First-principles data

Within optB88-vdW//rev-vdW-DF2, the reaction CoCp2* → Co(Cp)* + (Cp)* on Co/Si-terminated CoSi(100) precovered with 6.4 Cl per nm² (cell cross-section 1.56 nm^2) (remark: the same calculation in rev-vdW-DF2 missed its lab check on clean surfaces' barriers; the clean surface's value is doubtful; DFT didn't follow the whole path; it binds differently on the clean surface) is found to have a coverage-induced shift of the transition-state energy from its clean-surface value, both relative to the gas phase of 0.16 eV.